Calculated properties

KNaAu₂ (No. 123) by WC (remark: doubtful) => density of states N(E) averaged over approximately E_F ± 0.4 eV 0.155 states/eV per atom
In₂GaAlAs₄ (No. 115) by MS2 (remark: doubtful: it includes the strain energy of another functional's geometry) => formation energy -0.3 eV per atom
Ba₂Sr₂TeSe₃ (No. 123), periodic 1/1 multilayer by PBE+D3 (remark: doubtful: it includes the strain energy of another functional's geometry) => formation energy -2.1 eV per atom
ZrTi (No. 164), periodic 4/4 multilayer by DFT-PBEsol => calculated band gap 0.0 eV